When a V_{P}^{0} center (next to 4 Al) in ordered In0.5Al0.5P (space group P-4m2) (32-atom cell, from the pure elements) is calculated with r2SCAN, the defect formation energy is 4.66 eV.
When a P_{Ga}^{0} center (site 3 of 3) in Ga3AlB2P6 (space group Pm) (24-atom cell, from the pure elements) is calculated with PBEsol+D3(BJ) (remark: doubtful: it includes the strain energy of another functional's geometry), the defect formation energy is 2.04 eV.
We ran LDA on a V_{Ni}^{0} center in NiCdO2 (space group R-3m) (32-atom cell, from the pure elements) (remark: doubtful: it includes the strain energy of another functional's geometry) and found that its defect formation energy is 1.34 eV.
We ran PBEsol on a Ge_{Li}^{0} center in SnAg4Li2Ge (space group R-3m) (32-atom cell, from the pure elements) (remark: doubtful) and found that its defect formation energy is 1.68 eV.
When a V_{Ga}^{0} center in CuAu-I ordered In0.5Ga0.5As (space group P-4m2) (32-atom cell, from the pure elements) is calculated with PBE+D3(BJ) (remark: doubtful: it includes the strain energy of another functional's geometry), the defect formation energy is 3.14 eV.
When a V_{Sb}^{0} center (next to 3 Al and 1 Ga) in ordered Ga0.2Al0.8Sb (space group Cm) (50-atom cell, from the pure elements) is calculated with PBE (remark: doubtful: it includes the strain energy of another functional's geometry), the defect formation energy is 3.06 eV.
We ran PBE on a neutral S vacancy in ReSTe (space group I-4m2) (24-atom cell, from the pure elements) (remark: doubtful: it includes the strain energy of another functional's geometry) and found that its defect formation energy is 3.51 eV.
When a V_{Pt}^{0} center (site 3 of 3) in a sheet of ordered PtS0.25Se1.75 (24-atom cell, from the pure elements) is calculated with PBE, the defect formation energy is 3.41 eV.
We ran MACE-MPA-0 (machine-learned potential) on a neutral Al vacancy (site 1 of 5) in GaAl5N6 (space group P3m1) (48-atom cell, from the pure elements) and found that its defect formation energy is 8.48 eV.
We ran PBEsol on a V_{S}^{0} center (next to 1 Hf and 2 Sn) in a sheet of SnHf2S6 (27-atom cell, from the pure elements) and found that its defect formation energy is 1.64 eV.
We ran optB88-vdW on a neutral Mo-on-Ta antisite (site 2 of 2) in Ta2TiMoS8 (space group Pmm2) (24-atom cell, from the pure elements) (remark: doubtful: it includes the strain energy of another functional's geometry) and found that its defect formation energy is 0.65 eV.
We ran PET-OMAD-S (machine-learned potential) on a V_{P}^{0} center (site 6 of 6) in ordered Ta0.5Nb0.5P (space group Cm) (36-atom cell, from the pure elements) and found that its defect formation energy is 4.23 eV.